Calculated properties

compound; symmetry; system; expt.; method; remark; formation energy [eV/atom]
zinc blende TiN; -; -; TiN (Fm-3m): formation enthalpy -80 kcal/mol (298 K); SCAN+rVV10; -; -1.72
EuPt; P63/mmc; -; -; hybrid DFT (HSE06); -; -0.95
Mn2IrO4; P2/m; -; -; SCAN+rVV10; doubtful: it includes the strain energy of another functional's geometry; -1.38
BaMgAg2Nb2O8; P-3; -; -; WC; doubtful: it includes the strain energy of another functional's geometry; -2.22
InSnCrCl6; P3; -; -; rVV10; -; -1.24
Pt3Cu4Sn; C2/m; -; -; DFT (PBEsol); -; -0.20
PuS; P63/mmc; starting model isostructural with NiAs; PuS (Fm-3m): formation enthalpy -105 kcal/mol (298 K); SOGGA; -; -1.70
Ba4SnF10; I4/m; -; -; hybrid DFT (HSE06); -; -3.68
Au3Ag; Pmm2; -; -; SevenNet-l3i5 (machine-learned potential); -; -0.03
C5H4F2OS2; C2/c; -; -; r2SCAN+D3(BJ); -; -0.47
HfTi2Al2N5; R-3m; -; -; DFT (PBEsol); -; -1.58
Ca4Sb2S; I4/mmm; -; -; hybrid DFT (HSE06); -; -1.40
UCo4Pb; F-43m; -; -; hybrid DFT (HSE06); -; 0.51
Ta8Te3; R-3m; -; -; MACE-MPA-0 (machine-learned potential); doubtful: it includes the strain energy of another functional's geometry; 0.27
WSb4; C2/c; -; -; DFT-LDA; doubtful: it includes the strain energy of another functional's geometry; 0.31
Ge3SiC6; R3m; -; -; vdW-DF-cx; doubtful: it includes the strain energy of another functional's geometry; 0.79
Nb3VCo2Si4; C2; -; -; PET-OMat-S (machine-learned potential); -; -0.64
MnNi8Pt2Pd; Amm2; -; -; hybrid DFT (HSE06); doubtful: it includes the strain energy of another functional's geometry; -0.29
SnZn3S2Se2; Cmm2; -; -; PBEsol+D3; doubtful: it includes the strain energy of another functional's geometry; -0.56
MnAl6Sn2; P-62m; -; -; MACE-MPA-0 (machine-learned potential); -; -0.01
Sr3HfFe2O9; P4/mmm; -; -; DFT (PBEsol); -; -2.53
HfW3C2N2; C2/m; -; -; PET-OMat-S (machine-learned potential); -; -0.36
Ag6Bi2SC4O16; Fd-3; -; -; rev-vdW-DF2; doubtful: it includes the strain energy of another functional's geometry; -0.92
Ti3Au3Zn3Al2Ga; P-1; P-1 ordered phase, 56% dissimilar pairs; -; DFT (r2SCAN); -; -0.40